First-principles data

According to DFT (r2SCAN), Sn substituting for Cd in Cu2CdGeTe4 (space group I-42m) (1 in 5) (remark: doubtful) has a substitution energy of 1.29 eV.
At the PBEsol+D3(BJ) level, NaCdAs (space group Pnma) (remark: doubtful: it includes the strain energy of another functional's geometry) shows an E_f of -0.35 eV/atom.
According to WC, Ba4AgZn3 (space group Pmm2) has a N(E) within ~0.4 eV of EF of 0.843 states/eV per atom.
At the DFT-PBEsol level, ZnCo3Te4O12 (space group No. 2) (remark: not the ground state) shows a vL (polycrystal) of 5.216 km/s, an aggregate shear-wave velocity VS of 2.787 km/s and a Debye temperature from elastic wave velocities of 409.5 K.
At the DFT-PBEsol level, a Cd2ZnS2Te(100) slab (space group No. 44) (thickness t = 6.2 Å) (remark: doubtful: the cells may differ in a second way, such as a distortion that only some of them made, so their differences needn't come from the stated change) shows a surface energy per unit area of 0.36 J/m^2.
At the MACE-MPA-0 (machine-learned potential) level, Ti2Ru3Ni2Al3 (space group C2/m) shows a bulk elastic modulus of 189 GPa.
At the PBEsol+D3(BJ) level, Zn4P2BrCl (space group No. 82) shows an E_f of -0.45 eV/atom.
At the hybrid DFT (HSE06) level, Sr4Zn4Bi3AsF4 (space group No. 107) shows an E_f of -1.85 eV/atom.
According to hybrid DFT (HSE06), a neutral As_Ga center (site 5 of 5) in Ga8PAs7 (space group No. 25) (32-atom cell, μi = μi(pure element)) (remark: doubtful: it includes the strain energy of another functional's geometry) has a formation energy of 2.68 eV.
At the DFT (r2SCAN) level, an AmCl3(0001) slab (space group No. 176) (thickness t = 6.2 Å) shows a magnetization M of 1.50 μ_B/atom.
At the EV93 level, the (10-10) surface of BaMn3As3 (space group P63/m) (15.0 Å film) shows a magnetization M of 0.21 μ_B/atom.
At the DFT (r2SCAN) level, HfZr4N4 (space group No. 87) shows a N(E) within ~0.4 eV of EF of 0.390 states/eV per atom.
At the DFT (r2SCAN) level, a HfTi2C2N(110) slab (space group No. 107) (thickness t = 6.6 Å) shows a calculated bandgap of 0.00 eV.
At the PET-OMAD-S (machine-learned potential) level, CaMgIn (space group No. 189) shows an E_f of -0.36 eV/atom.
At the MACE-MPA-0 (machine-learned potential) level, BaPdZn2 (space group No. 160) shows a bulk elastic modulus of 40 GPa.
According to DFT-PBEsol, a neutral Sc_Bi center in Sc2Ti2BiSb (space group No. 107) (30-atom supercell) has a N(E) within ~0.4 eV of EF of 1.129 states/eV per atom.